Calculated properties

compound  symmetry  theory  conduction-band effective mass [m_0]
cubic NbAlO4  #216  DFT-PBEsol  2.30